Simulation summary

fluorinated monoclinic HfO$_2$(001), 7.6 nm⁻² bridging F, then 0.9 nm⁻² O swapped for 2 F each, recoil ejection of HfF4 from the surface, HfF$_4$ (bridging ligands included) given a 12.74 eV kick normal to and out of the surface, 3 Hf-O and 3 F-Hf bonds to the surface, Hf lying 1.70 Å below the top atom, 1.06 nm² lateral cell, 0 K, one MD run by r2SCAN molecular dynamics (remark: may be off, as the trajectory didn't conserve energy well) => strongest force attracting the HfF$_4$ species back towards the surface 6.11 eV/Å, Δz(HfF$_4$) at peak force 0.51 Å, θ of ejected HfF$_4$ (from the normal, on clearing the surface) 13 degrees, lateral center-of-mass kinetic energy of HfF$_4$ upon detachment from the surface 0.10 eV, ro-vibrational KE of HfF$_4$ upon detachment from the surface 1.18 eV, E$_{kin}$ of the slab at the instant the ejected HfF$_4$ clears the surface 1.46 eV